Calculated properties

compound; space group; system; functional; result
YLuAu2In4; Amm2; on the lattice of YLuNi2In4; r²SCAN; N(E) within ~0.2 eV of EF 0.349 states/eV per atom
Zr2VAu; P4/mmm; -; r²SCAN; compression modulus 134 GPa